First-principles data

A surface Ru atom (bonded to 9 Ru, and to O of the adsorbate; level with the adsorbate-free surface's top heavy atom; one of 2 alike) beside intact adsorbed HCHO on bare Ru(0001) (coverage 0.99 per nm²) was studied in r2SCAN on r2SCAN+rVV10 geometries, where its ground-state Bader charge of Ru equals 0.16 e and its net Bader charge of the core-ionized ruthenium atom, core-hole charge included equals -0.13 e.